DFT results

- marcasite FeS₂, (001) plane strained biaxially by -1%: r2SCAN meta-GGA hole effective mass m_h* harmonically averaged over directions 0.773 m₀, energy relative to the unstrained structure 3.385 meV per atom, direction-averaged in-plane stress σ_ip (positive for tension) -3.896 GPa
- NaMnSb (P4/nmm), +2% uniaxial strain along [110]: DFT (PBEsol) volume 23.2 Å³ per atom
- VCoSi (F-43m), +2% uniaxial strain along [001]: AM05 (remark: without LO-TO splitting) highest optical phonon frequency at Γ 381 cm-1
- CdHgZn3Te5 (Cc): DFT (PBE) volume 32.4 Å³ per atom
- CrRu2Al (Fm-3m), on the lattice of CrFe2Al: DFT-LDA density of states within about 0.2 eV of the Fermi energy 0.644 states/eV per atom, average electron speed at the Fermi level 2.802 10⁵ m/s, spin polarisation in the vicinity of the Fermi level 37.87 %, maximum spin magnetic moment on a single atom 0.495 μ_B
- Ga₆PAs₅ (P3m1, trigonal), (10-10) plane strained biaxially by +2.4%: PBE0@PBE calculated minimum direct energy gap 1.530 eV
- In2SeS (R3m), +1.5% biaxial strain in the (0001) plane: GW (G₀W₀@PBE) calculated band gap E_g 0.75 eV
- ordered GaSb₀.₇₅As₀.₂₅ (Cm, monoclinic), (001) plane strained biaxially by -1%: MACE-MPA-0 (machine-learned potential) energy relative to the unstrained structure 1.640 meV per atom, direction-averaged in-plane stress σ_ip (positive for tension) -0.941 GPa
- ScPb₂BiO₆ (Fm-3m, cubic): DFT (PBEsol) lowest optical-branch frequency at the BZ center (negative for an imaginary mode) -183.8 cm-1
- Ag₇MnAs₄ (P-42m, tetragonal), external pressure of 1 GPa: DFT (PBEsol) net magnetization 0.25 μB/atom
- ScB₅N₆ (P3m1, trigonal): DFT (PBEsol) calculated minimum direct energy gap 1.865 eV
- ordered Hf₀.₇₅Zr₀.₂₅Se₂ (C2/m, monoclinic), (100) in-plane biaxial strain of +2%, no out-of-plane cell relaxation: r2SCAN+D3(BJ) hole effective mass m_h* harmonically averaged over directions 0.589 m₀, energy relative to the unstrained structure 8.800 meV per atom, direction-averaged in-plane stress σ_ip (positive for tension) 2.761 GPa
- ordered Hg₀.₂Zn₀.₈S (R3m, rhombohedral): Stillinger-Weber (force field) polycrystalline shear modulus in the Voigt-Reuss-Hill approximation 23.85 GPa, E_VRH 65.07 GPa, elastic stiffness constant C11 111.7 GPa, elastic stiffness constant C12 61.06 GPa, elastic stiffness constant C13 63.24 GPa, elastic stiffness constant C33 121.9 GPa
- Pb₃Sn₂ZnS₆ (P4mm, tetragonal), external pressure of 1.5 GPa: HSEsol calculated minimum direct energy gap 0.443 eV
- PbZrO₃ (P4mm, tetragonal): DFT (PBE) ΔE_f -2.50 eV per atom
- Sn₂CSi₅ (Cmm2, orthorhombic): PET-OMat-S (machine-learned potential) ΔE_f 0.33 eV per atom
- CdSb (Pbca), -1.5% biaxial strain in the (001) plane: DFT-LDA energy relative to the unstrained structure 3.986 meV per atom, direction-averaged in-plane stress σ_ip (positive for tension) -1.462 GPa
- ZrTi₂N₃ (I4/mmm, tetragonal), -3% uniaxial deformation along [100]: MACE-MPA-0 (machine-learned potential) energy relative to the unstrained structure 10.21 meV per atom, uniaxial normal stress (compression negative) -10.38 GPa
- ordered CuIn₀.₅Al₀.₅O₂ (P2/m, monoclinic): DFT (PBEsol) minimum distance from Al to its nearest neighbors 1.900 Å, longest center-to-vertex distance in the Al coordination polyhedron 1.980 Å
- Li2MnV3O8 (R3m): MACE-MPA-0 (machine-learned potential) volume 11.1 Å³ per atom
- CdZnGeO₄ (Imma, orthorhombic): DFT (PBEsol) calculated band gap E_g 0.59 eV
- TiSiO₄ (Cmmm, orthorhombic): DFT (PBE) lowest optical-branch frequency at the BZ center (negative for an imaginary mode) 25.76 cm-1
- ScGe₂TaO₆ (Fm-3m, cubic), external pressure of 3 GPa: r2SCAN meta-GGA length of lattice vector a 7.973 Å, density ρ 6.123 g/cc, mean NN distance 2.136 Å, minimum distance from O to its nearest neighbors 1.956 Å, longest center-to-vertex distance in the O coordination polyhedron 2.031 Å, change in cell volume -1.631 %
- NdIr₃B₂ (P6/mmm, hexagonal): DFT (PBEsol) length of lattice vector a 5.627 Å, unit cell dimension c 2.909 Å, density ρ 15.46 g/cc, mean NN distance 2.302 Å, minimum distance from B to its nearest neighbors 2.180 Å, longest center-to-vertex distance in the B coordination polyhedron 2.180 Å
- rock-salt SnSe, (001) plane strained biaxially by -0.8%: DFT (PBEsol) density ρ 6.366 g/cc, mean NN distance 2.945 Å, minimum distance from Sn to its nearest neighbors 2.945 Å, longest center-to-vertex distance in the Sn coordination polyhedron 2.972 Å, ε_⊥ (normal to the (001) plane) 0.121 % [expt.: unstrained SnSe (orthorhombic, Pnma): density 6.18 g/cm³]
- TiV₂NbO₈ (Pm, monoclinic), +1.5% uniaxial deformation along [001]: DFT (PBEsol) calculated band gap E_g 0.00 eV
- LiVP2O7 (P21): PBE+U net magnetization 0.18 μB/atom
- NiAs-type TiAs, (0001) plane strained biaxially by +1.6%: DFT (PBEsol) density of states within about 0.2 eV of the Fermi energy 0.782 states/eV per atom, average electron speed at the Fermi level 3.004 10⁵ m/s, energy relative to the unstrained structure 3.235 meV per atom, direction-averaged in-plane stress σ_ip (positive for tension) 2.379 GPa
- Co₂NiSi₆ (P-3m1, trigonal): DFT (PBEsol) length of lattice vector a 3.773 Å, unit cell dimension c 9.192 Å, density ρ 5.056 g/cc, mean NN distance 2.283 Å, minimum distance from Si to its nearest neighbors 2.263 Å, longest center-to-vertex distance in the Si coordination polyhedron 2.685 Å
- WMo3S8, sheet: GFN1-xTB (tight binding) hole effective mass m_h* harmonically averaged over directions 1.168 m₀
- ZnSnO₂ (Pm, monoclinic), external pressure of 16 GPa: DFT (PBE) volume 12.7 Å³ per atom
- CoNi₃Si₈ (Pmmm, orthorhombic), under +2.25% shear between [001] and [100]: DFT-LDA (remark: doubtful) density of states within about 0.4 eV of the Fermi energy 0.191 states/eV per atom